| crystal | space group | theory | cell volume per atom [A^3/atom] |
|---|---|---|---|
| BaAg$_{2}$SnGe | I4mm, #107 | DFT (LDA) | 23.2 |
| MoTc$_{2}$B$_{4}$C | P3m1, #156 | DFT (r2SCAN) | 9.3 |
| MgAuCd | I4mm, #107 | DFT (PBEsol) | 18.3 |
| RhPo$_{2}$ | Pa$\bar{3}$, #205 | DFT (r2SCAN) | 25.6 |
| CsBaP | F$\bar{4}$3m, #216 | r2SCAN+rVV10 | 40.9 |
| BaAcIn$_{6}$ | Fm$\bar{3}$m, #225 | DFT (PBE) | 30.8 |
| NbPtGe | Pnma, #62 | DFT (r2SCAN) | 16.0 |
| Mg$_{2}$AlTaO$_{6}$ | R3, #146 | r2SCAN+rVV10 | 10.1 |